Computed values

OH-terminated SiO2(101) (α-cristobalite, single silanols, 4.9 OH nm⁻²), etch step (*O)2SiF2 + H2S(g) → (*O)SiF2(SH) + *OH (H2S breaking the Si-O back bond; once the site has reacted with 1 HF), 1.63 nm² supercell / r2SCAN+rVV10 / zero-point energy correction to the barrier relative to the adsorbed reactant -0.07 eV / zero-point correction to the barrier measured from the separated reactants -0.01 eV / zero-point energy term in the adsorption energy of the pre-reaction complex 0.06 eV / zero-point energy correction to the reaction energy relative to the separated reactants 0.13 eV
a-In–Ga–Zn–O with cation ratio In:Ga:Zn = 2:1:2, O atom (bonded to 2 In and 1 Zn; 3.75 Å from the defect) at an O vacancy holding two H (charge +2; as one H on metal and a hydroxyl; the missing O was bonded to 2 In, 1 Ga and 1 Zn; nearest metals Zn at 1.9 Å, In at 2.2 Å, Ga at 2.4 Å, In at 2.6 Å and Zn at 3.2 Å) / r2SCAN (remark: not checked against measurements; a learned potential made the glass; without the cell's charged background, about 0.2 eV higher per unit of positive charge; with the core hole its sign may differ) / initial-state chemical shift of the O 1s binding energy from its mean in the defect-free film -0.61 eV / initial-state ΔBE(O 1s) vs. the same atom without the defect 0.29 eV
β-Si3N4(0001) with 6.0 NH2 and 6.0 NH per nm², band of the N-H stretch of hydrogen-bonded NH bonded to two Si (one mode per cell) at the reacting site after the step N-H* + SiMe3Cl → N-SiMe3* + HCl, 1.5 nm² cell / rev-vdW-DF2 (remark: such values missed their lab check in r2SCAN+rVV10; the product may have lower forms) / harmonic frequency ω 3154 1/cm
gas-phase reaction Ru(cymene)(chd) → Ru(chd) + cymene, chd: 1,3-cyclohexadiene, cymene: p-cymene / a collision-limit estimate on CCSD(T)//PBE0-D3(BJ) with Lindemann falloff (remark: not checked against measurements) / upper-limit log10 k (k in s⁻¹) at 300 °C with 100 Pa of N2 as bath gas -10.9
dimerized Si(100)-(2×1) slab with one Si–NH2 and one Si–H bond per dimer (all Si–NH2 on the same side of the row), band of the rock of NH2 bonded to Si (2 modes per cell) at the reacting site after the step N-H* + HfCl4 → N-HfCl3* + HCl, 1.2 nm² supercell / rev-vdW-DF2 (remark: the product may have lower forms) / intensity-weighted centroid of the harmonic frequencies 817 1/cm
amorphous gallium-zinc oxide (5:1 Ga:Zn), metal with a share of the trapped electrons at an O vacancy holding one H (charge -1; with two electrons trapped on metals) / r2SCAN ΔSCF (remark: not checked against measurements; a learned potential made the glass; without the cell's charged background, about 0.2 eV higher per unit of positive charge; most sites are probably less stable than at charge +1) / mean Ga 2p core-level binding-energy shift over 12 Ga sites (relative to the Ga mean in the defect-free film) -0.63 eV / minimum Ga 2p core-level shift (CLS) across 12 Ga sites, referenced to the mean Ga binding energy in the defect-free film -0.93 eV / XPS binding-energy shift of Ga 2p from the gallium average in the defect-free film (highest value among 12 sites where the probed atom is Ga) -0.31 eV / Ga 2p XPS binding-energy shift from the element's average in the defect-free film (mean over the 6 sites 3-fold coordinated by O) -0.65 eV / chemical shift of the Ga 2p binding energy with respect to its average in the defect-free film, averaged over the 4 Ga atoms bound to 3 O and 1 H -0.52 eV
the aqueous cleavage of the Zr-N bond of Zr(OH)3-NH2 (a cluster model of the oxidised surface of a nitride of Zr) by HF with H3O⁺, 3 further explicit waters, etchant at 1 mol/L, its parts already together, a path on which the metal first binds the new group / LC-ωPBE-D3(BJ)/SMD//B3LYP-D4 (remark: this method missed its lab check; the change with temperature is unreliable; the metal has fewer neighbors than in many solids, so may react far more easily than its film; the metal may hold too few waters; ωB97M-V's barriers on metals are below measured ones) / log10 of the per-bond transition state theory rate in s⁻¹ at 80 °C with 1 M preformed etchant complex 5.4
rutile tin dioxide (P42/mnm, tetragonal), Al–vacancy complex (Al_Sn–V_O), charge +2, spin 1/2, about Cs symmetry, nucleus: Sn with 6 O at 2.04 to 2.13 Å, 4.61 Å from the atom with the most spin, mean of 2 alike / HSE06 (remark: the isotropic part lacks core polarization) / isotropic ¹¹⁹Sn hyperfine coupling constant A_iso 29.6 MHz / anisotropic ¹¹⁹Sn hyperfine coupling constant b (A∥ = a + 2b) -2.13 MHz